Computed values

Compound & Space group & Case & Theory & Remark & Result \\
\hline
Al$_{2}$Sc$_{4}$YN$_{7}$ & C2/m & neutral Sc antisite on the Al site, 42-atom cell & mBJ & - & computed largest eigenvalue gap in the neighborhood of the Fermi level 1.316 eV; computed energy gap between occupied and unoccupied states 1.316 eV \\
ordered ZnIn$_{0.5}$Al$_{1.5}$O$_{4}$ & R$\bar{3}$m & - & SOGGA & - & computed largest eigenvalue gap in the neighborhood of the Fermi level 2.720 eV; computed energy gap between occupied and unoccupied states 2.720 eV \\
Ta$_{2}$ZrMgO$_{8}$ & P2 & neutral missing O atom (site 4 of 4), 24-atom cell & r2SCAN+D3(BJ) & - & computed largest eigenvalue gap in the neighborhood of the Fermi level 2.825 eV; computed energy gap between occupied and unoccupied states 1.390 eV \\
Hg$_{3}$S$_{2}$F$_{2}$ & I2$_{1}$3 & - & HSE06 & - & computed largest eigenvalue gap in the neighborhood of the Fermi level 3.179 eV; computed energy gap between occupied and unoccupied states 3.179 eV \\
Bi$_{2}$ScLaO$_{6}$ & R3 & substitutional Si on the Bi site (site 2 of 2), 1 in 6 & N12-SX & doubtful: the cells may differ in a second way, such as a distortion that only some of them made, so their differences needn't come from the stated change & computed largest eigenvalue gap in the neighborhood of the Fermi level 1.698 eV; computed energy gap between occupied and unoccupied states 0.000 eV \\
GaHgTlF$_{6}$ & P312 & substitutional In on the Tl site, 25% In & HSE06 & - & computed largest eigenvalue gap in the neighborhood of the Fermi level 3.265 eV; computed energy gap between occupied and unoccupied states 3.265 eV \\
ordered Rb$_{0.5}$K$_{0.5}$Br$_{0.5}$I$_{0.5}$ & P4/mmm & neutral missing Br atom, 32-atom cell & HSE06 & - & computed largest eigenvalue gap in the neighborhood of the Fermi level 4.176 eV; net spin magnetic moment per cell 1 Bohr magnetons; largest atomic spin magnetic moment 0.008 Bohr magnetons \\
NbSc$_{2}$LiN$_{4}$ & Fmm2 & substitutional C on the N site (next to 1 Li, 1 Nb and 4 Sc), 1 in 16 & HSE06 & doubtful: the k-mesh, or the interpolation on it, may be too coarse & computed largest eigenvalue gap in the neighborhood of the Fermi level 1.549 eV \\
Zn$_{7}$S$_{2}$Te$_{5}$ & R3m & neutral missing S atom (site 1 of 2), 42-atom cell & PBEsol & - & computed largest eigenvalue gap in the neighborhood of the Fermi level 0.785 eV; computed energy gap between occupied and unoccupied states 0.785 eV \\
PdRb$_{2}$H$_{6}$ & Fm$\bar{3}$m & neutral interstitial H, 36-atom cell & HSE06 & - & computed largest eigenvalue gap in the neighborhood of the Fermi level 1.781 eV; computed energy gap between occupied and unoccupied states 1.568 eV; net spin magnetic moment per cell 1 Bohr magnetons; largest atomic spin magnetic moment 0.213 Bohr magnetons \\
Nb$_{2}$ScYO$_{8}$ & C2 & substitutional S on the O site (site 4 of 4), 1 in 16 & HSE06 & - & computed largest eigenvalue gap in the neighborhood of the Fermi level 3.825 eV; computed energy gap between occupied and unoccupied states 3.825 eV \\
stannite Cu2HgSiTe4 & I-42m & - & HSE06 & - & computed largest eigenvalue gap in the neighborhood of the Fermi level 0.902 eV; computed energy gap between occupied and unoccupied states 0.902 eV \\